[r²SCAN+U] InVSbO6 (C2/c, #15): electron mass (at 3° from the normal to the bc plane) = 1.8 m_e, electron mass (at 3° from c) = 3.8 m_e, electron mass (along b) = 9.7 m_e